Formula; Space group; Case; Method; Remark; Result
NiGe; P2_13; -; rMGGAC; -; electronic DOS in a window of about ±0.2 eV centered on the Fermi energy 0.384 states/eV per atom
Co2Ni3Ag; P4/mmm; +1.5% biaxial strain in the (001) plane; DFT-HSE06; doubtful: the cell isn't fully relaxed; "electronic DOS in a window of about ±0.2 eV centered on the Fermi energy 0.309 states/eV per atom; spin polarization P close to the Fermi level -25.32 %; highest spin moment of any atom 1.997 μ_B; average in-plane stress (tensile positive) -0.927 GPa"